Task: estimate the PBEsol+U+V result for CuMg2V2O8 (P21/c) (element: Cu).
Answer: average linear-response Hubbard U 9.38 eV, metal–ligand Hubbard ⟨V⟩ (LR) 0.98 eV and d character of the VBM (PBEsol+U+V) 6 %

Q: What does PBEsol+U+V give for MgNi4O8 (R-3m, rhombohedral) (element: Ni)?
A: The average linear-response Hubbard U is 9.44 eV, the metal–ligand Hubbard ⟨V⟩ (LR) is 1.19 eV and the d character of the VBM (PBEsol+U+V) is 17 %.

Task: estimate the PBEsol+U+V result for K3MnO3 (P21/c) (element: Mn).
Answer: average linear-response Hubbard U 6.37 eV, metal–ligand Hubbard ⟨V⟩ (LR) 1.27 eV and d character of the VBM (PBEsol+U+V) 17 %

Q: What does PBEsol+U+V give for Fe11O12 (P-1) (element: Fe)?
A: The average linear-response Hubbard U is 6.62 eV, the metal–ligand Hubbard ⟨V⟩ (LR) is 0.69 eV and the d character of the VBM (PBEsol+U+V) is 33 %.

Q: What does PBEsol+U+V give for Fe2WO6 (Pbcn) (element: Fe)?
A: The average linear-response Hubbard U is 6.46 eV, the metal–ligand Hubbard ⟨V⟩ (LR) is 1.24 eV and the d character of the VBM (PBEsol+U+V) is 10 %.

Task: estimate the PBEsol+U+V result for NiRhTeO6 (P42nm, tetragonal) (element: Rh).
Answer: average linear-response Hubbard U 6.29 eV, metal–ligand Hubbard ⟨V⟩ (LR) 1.31 eV and d character of the VBM (PBEsol+U+V) 13 %